formula & space group & method & net magnetization [μB per atom] \\
\hline
Sr5Au2O7 & C2/m & DFT (r2SCAN) & 0.00 \\
ScH₂Cl & P3̄m1 & DFT (r2SCAN) & 0.00 \\
TiPtAl & Pnma & DFT (r2SCAN) & 0.00 \\
RbGaC₉Te₂ & P2₁/c & r²SCAN+rVV10 & 0.00 \\